compound	symmetry	case	functional	remark	electron affinity [eV]
Ti2Se3	R-3c	(10-11) surface, 10.3 Å film	r²SCAN+SOC	-	5.04
Bi5SbS3Te6	-	2D sheet	r²SCAN	doubtful	4.36
CaBi2O6	P-31m	(11-20) surface, 8.3 Å film	HISS	-	5.93
monoclinic AgCdInSe3	Cm	(010) slab, 10.7 Å film	HSE12s	-	4.29
PbSnS2	-	(10-10) film, about 8 Å thick ({211} on the underlying cubic axes), with Hg for the outermost Pb	GGA-PBEsol	-	4.49
TeS2	C2	sheet, 4 layers	r²SCAN+D3(BJ)	-	3.98
rhombohedral Sn2O3	R-3	2D sheet, 2 layers	rVV10	-	2.91
cubic CrAsTe	P213	(001) slab, 12.5 Å film	HISS	-	4.60
Ni2PtF8	-	(001) slab, about 8 Å thick (on the ordered crystal's own axes)	HSE	not the ground state	5.18
tetragonal Ga5P4Sb	I-4	(100) slab, 13.2 Å film	r²SCAN	-	3.57
tetragonal KNa2VO4	I-42m	(100) slab, 8.6 Å film	HSE03	-	2.38
RbInP	C2/m	(010) surface, 6.2 Å film	HSE	-	2.31
orthorhombic LiGdO2	Pnma	(001) slab, 7.9 Å film	HSE	-	2.07
monoclinic YO2	C2/m	(010) slab, 9.3 Å film	LAK	-	1.27
trigonal Rb2LiIrH6	P-3m1	(11-20) slab, 11.8 Å film	GGA-PBEsol	-	1.66
tetragonal Zn4O3S	I-42m	(100) slab, 11.9 Å film	HSE	-	3.95
monoclinic Mo3Re2S10	Cm	2D sheet, 1 layer	BEEF-vdW	-	4.59
vacancy-ordered double perovskite Rb2ZrCl6	-	(111) slab, 17.5 Å film	GGA-PBEsol	-	3.30
monoclinic Pd2SeS3	Pc	2D sheet, 1 layer	HISS	-	4.15
Na2TlAs	P21/m	(010) surface, 6.8 Å film	optPBE-vdW	-	3.04
orthorhombic BiF2Cl	Cmcm	(001) slab, 14.3 Å film	r²SCAN	-	4.35
MgPSe3	-	S substituting for Se in a sheet, 1 in 24	r²SCAN	-	3.77
AuGaS2	Cc	(010) surface, 8.4 Å film	EV93	-	3.38
KCuTe	P63/mmc	(11-20) surface, 4.4 Å film	r²SCAN	-	1.74
Bi2Sb2STe5	Cm	sheet, 2 layers	LDA	-	4.74
monoclinic Al5P4Sb	Cm	(010) slab, 5.9 Å film	HSE	-	4.94
tetragonal AlBN2	P-4m2	(100) slab, 12.6 Å film	vdW-DF3-opt2	-	3.53
PbCO2Cl	C2/m	(110) surface, 8.3 Å film	HSE12s	-	3.10
monoclinic LiAuS2	C2/m	(010) slab, 12.4 Å film	GGA-PBEsol	-	4.54
rhombohedral NdTlSe2	R-3m	(11-20) slab, 4.2 Å film	GGA-PBEsol	not the ground state	4.41
rhombohedral RbLaSe2	R-3m	(11-20) slab, 13.2 Å film	HSE	-	1.97
trigonal CsTiO6I	P312	(11-20) slab, 7.8 Å film	r²SCAN+D3(BJ)	-	5.29